With r²SCAN+rVV10, we obtain for a (101) slab of Cr3Mn2 [I4/mmm] a work function of 3.98 eV. With r2SCAN, we obtain for the (112) surface of NbV2Si [P42/mmc] a work function of 3.79 eV. With r2SCAN, we obtain for a (111) slab of tetragonal Mo2NiB2 (no spin) a work function of 4.59 eV. Calculations on the (01-11) surface of TiV2N3 [P-3m1] with r2SCAN yield a work function of 3.19 eV. Calculations on a (21-30) slab of Ta2MnCo3 [P63/mmc] with r²SCAN+rVV10 yield a work function of 4.31 eV. Calculations on the (10-12) surface of LaGaAl [P63/mmc] with r2SCAN yield a work function of 3.66 eV. With r2SCAN, we obtain for a (123) slab of Co5Ga6 [Immm] a work function of 4.72 eV. Calculations on the (114) surface of Fe5Ga2Al [I4/mmm] with r2SCAN yield a work function of 4.63 eV. Calculations on a (100) slab of Mn4GaGe [P4/nmm] with r2SCAN yield a work function of 4.42 eV. Calculations on a (100) slab of La5As4H [I4/m] with r2SCAN yield a work function of 2.78 eV. Calculations on a (20-21) slab of CrAs [P63/mmc] with r2SCAN yield a work function of 4.82 eV. With r²SCAN+rVV10, we obtain for the (100) surface of CoS2 [Pa-3] a work function of 4.75 eV.